First-principles data

orthorhombic carbon dioxide (CO2) [Fddd, #70]; DFT-PBEsol; m_e*: 0.60 m0
cubic SnSi7 [P-43m, #215]; GFN1-xTB (tight binding); cell volume per atom: 23 Å³ per atom